compound	system	functional	remark	¹⁷O quadrupole coupling C_Q (eQV_zz/h) [MHz]	EFG asymmetry parameter η
amorphous InGaZnO$_4$	O atom (bonded to 2 Ga and 1 Zn; to 1 In, 2 Ga and 2 Zn without the defect; 2.36 Å from the defect) at an O vacancy holding one H (charge +1; as H on metal; the missing O was bonded to 1 In and 3 Ga; nearest metals Ga at 2.0 Å, Ga at 2.3 Å, Ga at 2.4 Å, In at 2.5 Å and Ga at 3.7 Å)	r2SCAN	such values missed their lab check; a learned potential made the glass	4.43	0.42